Compound	System	Method	out-of-plane distance from the centre plane of the sheet [Å]	Q_B(Mn) [e]	Mn magnetic moment (Hirshfeld) [μ_B]	Total magnetisation [μ_B]	d_min(Mn–Se) [Å]	d_min(Mn–In) [Å]
one manganese atom on an unsupported, defect-free monolayer of InSe	at its deepest site	r2SCAN+rVV10	0.12	0.45	3.29	3	2.33	2.73